{"formula": "glassy SnO2", "case": "one Kr atom, at one cell's bottleneck, centred 1.55 Å from the nearest atom of the undisturbed glass, closest contact Kr to O 2.51 Å, at the transition state", "xc": "r²SCAN+rVV10", "remark": "a learned potential made the glass; bonds of the glass change; what the saddle joins is unconfirmed; one of the path's saddles is unconfirmed, so the barrier may be too low; a lower path may be missing; the top is approximate, as no saddle converged", "harmonic wavenumber of the guest with the glass held still (highest mode) [cm-1]": 230, "harmonic wavenumber of the guest with the glass held still (2nd highest mode) [cm-1]": 180}
{"formula": "silicon-rich hydrogenated amorphous silicon nitride (SiN:H) with 13% H (modelled as Si52N56H16)", "case": "one triplet O2 molecule, at one cell's lowest site, centred 2.04 Å from the nearest atom of the undisturbed glass, closest contact O to H 2.13 Å, at rest", "xc": "r²SCAN+rVV10", "remark": "the glass is a bond-switching model; the search can miss sites where the gas takes an electron or reacts", "harmonic wavenumber of the guest with the glass held still (highest mode) [cm-1]": 1570, "harmonic wavenumber of the guest with the glass held still (2nd highest mode) [cm-1]": 200, "harmonic wavenumber of the guest with the glass held still (3rd highest mode) [cm-1]": 160, "harmonic wavenumber of the guest with the glass held still (4th highest mode) [cm-1]": 120, "harmonic wavenumber of the guest with the glass held still (5th highest mode) [cm-1]": 100, "harmonic wavenumber of the guest with the glass held still (6th highest mode) [cm-1]": 70}
{"formula": "glassy Al3O3N", "case": "one Kr atom, at one cell's bottleneck, centred 1.16 Å from the nearest atom of the undisturbed glass, closest contact Kr to Al 2.45 Å, at the transition state", "xc": "r²SCAN+rVV10", "remark": "a learned potential made the glass; bonds of the glass change; the gas only turns or shifts at the saddle; a lower path may be missing", "harmonic wavenumber of the guest with the glass held still (highest mode) [cm-1]": 230, "harmonic wavenumber of the guest with the glass held still (2nd highest mode) [cm-1]": 140}
{"formula": "amorphous Zr2Al2O7", "case": "one N2 molecule, at one cell's lowest site, centred 1.53 Å from the nearest atom of the undisturbed glass, closest contact N to O 2.24 Å, at rest", "xc": "r²SCAN+rVV10", "remark": "a learned potential made the glass; bonds of the glass change; for the intact gas, which may also react with the glass", "harmonic wavenumber of the guest with the glass held still (highest mode) [cm-1]": 2440, "harmonic wavenumber of the guest with the glass held still (2nd highest mode) [cm-1]": 400, "harmonic wavenumber of the guest with the glass held still (3rd highest mode) [cm-1]": 290, "harmonic wavenumber of the guest with the glass held still (4th highest mode) [cm-1]": 270, "harmonic wavenumber of the guest with the glass held still (5th highest mode) [cm-1]": 250, "harmonic wavenumber of the guest with the glass held still (6th highest mode) [cm-1]": 210}
{"formula": "glassy As2Se3", "case": "one CO2 molecule, at one cell's lowest site, centred 2.81 Å from the nearest atom of the undisturbed glass, closest contact O to As 3.11 Å, at rest", "xc": "r²SCAN+rVV10", "remark": "a learned potential made the glass", "harmonic wavenumber of the guest with the glass held still (7th highest mode) [cm-1]": 110, "harmonic wavenumber of the guest with the glass held still (8th highest mode) [cm-1]": 90, "harmonic wavenumber of the guest with the glass held still (9th highest mode) [cm-1]": 70}
{"formula": "glassy Ga2O3", "case": "one triplet O2 molecule, at one cell's bottleneck, in a ring of 5 Ga and 5 O atoms, centred 1.44 Å from the nearest atom of the undisturbed glass, closest contact O to Ga 2.17 Å, at the transition state", "xc": "r²SCAN+rVV10", "remark": "a learned potential made the glass; bonds of the glass change; the search can miss sites where the gas takes an electron or reacts; the gas is partly an ion, which semilocal DFT favours", "harmonic wavenumber of the guest with the glass held still (highest mode) [cm-1]": 1300, "harmonic wavenumber of the guest with the glass held still (2nd highest mode) [cm-1]": 340, "harmonic wavenumber of the guest with the glass held still (3rd highest mode) [cm-1]": 320, "harmonic wavenumber of the guest with the glass held still (4th highest mode) [cm-1]": 290, "harmonic wavenumber of the guest with the glass held still (5th highest mode) [cm-1]": 260}
{"formula": "glassy Y2Si2O7", "case": "one H2O molecule, at one cell's bottleneck, in a ring of 4 Y, 3 Si and 7 O atoms, centred 1.3 Å from the nearest atom of the undisturbed glass, closest contact H to O 1.39 Å, at the transition state", "xc": "r²SCAN+rVV10", "remark": "a learned potential made the glass; bonds of the glass change; for the intact gas, which may also react with the glass; one of the path's saddles is unconfirmed, so the barrier may be too low; a lower path may be missing; the top is approximate, as no saddle converged", "harmonic wavenumber of the guest with the glass held still (highest mode) [cm-1]": 3730, "harmonic wavenumber of the guest with the glass held still (2nd highest mode) [cm-1]": 2420, "harmonic wavenumber of the guest with the glass held still (3rd highest mode) [cm-1]": 1510, "harmonic wavenumber of the guest with the glass held still (4th highest mode) [cm-1]": 950, "harmonic wavenumber of the guest with the glass held still (5th highest mode) [cm-1]": 840, "harmonic wavenumber of the guest with the glass held still (6th highest mode) [cm-1]": 520}
{"formula": "glassy GeO2", "case": "one NH3 molecule, at one cell's bottleneck, in a ring of 7 Ge and 7 O atoms, centred 1.79 Å from the nearest atom of the undisturbed glass, closest contact H to O 1.69 Å, at the transition state", "xc": "r²SCAN+rVV10", "remark": "a learned potential made the glass; a lower path may be missing", "harmonic wavenumber of the guest with the glass held still (highest mode) [cm-1]": 3490, "harmonic wavenumber of the guest with the glass held still (2nd highest mode) [cm-1]": 3400, "harmonic wavenumber of the guest with the glass held still (3rd highest mode) [cm-1]": 3290, "harmonic wavenumber of the guest with the glass held still (4th highest mode) [cm-1]": 1630, "harmonic wavenumber of the guest with the glass held still (5th highest mode) [cm-1]": 1500, "harmonic wavenumber of the guest with the glass held still (6th highest mode) [cm-1]": 1370}
{"formula": "a-SiO2 (normal density, bond-switching model)", "case": "one Xe atom, at one cell's bottleneck, in a ring of 8 Si and 8 O atoms, centred 2.06 Å from the nearest atom of the undisturbed glass, closest contact Xe to O 2.81 Å, at the transition state", "xc": "r²SCAN+rVV10", "remark": "the glass is a bond-switching model", "harmonic wavenumber of the guest with the glass held still (highest mode) [cm-1]": 160, "harmonic wavenumber of the guest with the glass held still (2nd highest mode) [cm-1]": 80}
{"formula": "glassy Na2Si2O5", "case": "one triplet O2 molecule, at one cell's bottleneck, centred 0.59 Å from the nearest atom of the undisturbed glass, closest contact O to O 2.21 Å, at the transition state", "xc": "r²SCAN+rVV10", "remark": "a learned potential made the glass; bonds of the glass change; the search can miss sites where the gas takes an electron or reacts; a lower path may be missing", "harmonic wavenumber of the guest with the glass held still (highest mode) [cm-1]": 1430, "harmonic wavenumber of the guest with the glass held still (2nd highest mode) [cm-1]": 310, "harmonic wavenumber of the guest with the glass held still (3rd highest mode) [cm-1]": 240, "harmonic wavenumber of the guest with the glass held still (4th highest mode) [cm-1]": 210, "harmonic wavenumber of the guest with the glass held still (5th highest mode) [cm-1]": 130}
{"formula": "amorphous Ta2O5", "case": "one Ne atom, at one cell's bottleneck, in a ring of 5 Ta and 5 O atoms, centred 1.82 Å from the nearest atom of the undisturbed glass, closest contact Ne to O 2.48 Å, at the transition state", "xc": "r²SCAN+rVV10", "remark": "a learned potential made the glass; the top is approximate, as no saddle converged", "harmonic wavenumber of the guest with the glass held still (highest mode) [cm-1]": 240, "harmonic wavenumber of the guest with the glass held still (2nd highest mode) [cm-1]": 220}
{"formula": "amorphous SiO2 (OH/Si = 1/6, modeled as Si36O75H6)", "case": "one Cl2 molecule, at one cell's lowest site, centred 2.83 Å from the nearest atom of the undisturbed glass, closest contact Cl to O 2.58 Å, at rest", "xc": "r²SCAN+rVV10", "remark": "the glass is a bond-switching model", "harmonic wavenumber of the guest with the glass held still (highest mode) [cm-1]": 510, "harmonic wavenumber of the guest with the glass held still (2nd highest mode) [cm-1]": 160, "harmonic wavenumber of the guest with the glass held still (3rd highest mode) [cm-1]": 140, "harmonic wavenumber of the guest with the glass held still (4th highest mode) [cm-1]": 110, "harmonic wavenumber of the guest with the glass held still (5th highest mode) [cm-1]": 100, "harmonic wavenumber of the guest with the glass held still (6th highest mode) [cm-1]": 50}
{"formula": "glassy GeSe", "case": "one He atom, at one cell's bottleneck, in a ring of 11 Ge and 5 Se atoms, centred 2.15 Å from the nearest atom of the undisturbed glass, closest contact He to Se 2.54 Å, at the transition state", "xc": "r²SCAN+rVV10", "remark": "a learned potential made the glass", "harmonic wavenumber of the guest with the glass held still (highest mode) [cm-1]": 510, "harmonic wavenumber of the guest with the glass held still (2nd highest mode) [cm-1]": 330}
{"formula": "amorphous Al2SiO5", "case": "one Ne atom, at one cell's lowest site, centred 2.54 Å from the nearest atom of the undisturbed glass, closest contact Ne to O 2.61 Å, at rest", "xc": "r²SCAN+rVV10", "remark": "a learned potential made the glass", "harmonic wavenumber of the guest with the glass held still (highest mode) [cm-1]": 190, "harmonic wavenumber of the guest with the glass held still (2nd highest mode) [cm-1]": 140, "harmonic wavenumber of the guest with the glass held still (3rd highest mode) [cm-1]": 110}